## La6Ag5Sn in Immm, #71
r²SCAN results
formation enthalpy: -0.36 eV atom⁻¹

## Fe4CoGe2 in R-3m, #166
r²SCAN results
ε2^inter(0.5 eV): 44
ε2^inter(0.75 eV): 26
ε2^inter(1 eV): 19
ε2^inter(1.25 eV): 18
ε2^inter(1.5 eV): 20
ε2^inter(2 eV): 21

## Mg3RhPt2 in P4/mmm, #123
r²SCAN results
hyperbolic bandwidth: 0.00 eV
interband ε2 averaged over 800–2500 nm: 50

## U3Cu4Ge4 in Immm, #71
r²SCAN results
DOS(EF): 0.45 per eV per atom